Calculated properties

InSb3P2As2 in Cm, no. 8
functional: DFT (PBEsol)
formation energy: 0.1 eV/atom

Y2ZrNiCu2Al3 in Amm2, no. 38
functional: r2SCAN+rVV10
computed band gap: 0.0 eV

Zr2Ge (zirconium germanide) in I4/mcm, no. 140
functional: optB86b-vdW
density of states within about 0.2 eV of the Fermi level: 0.500 states/eV per atom

Al2BAs3 in I-4m2, -1.5% biaxial strain in the (001) plane
functional: PET-OMAD-S+D3(BJ) (machine-learned potential)
volume: 19 Å³/atom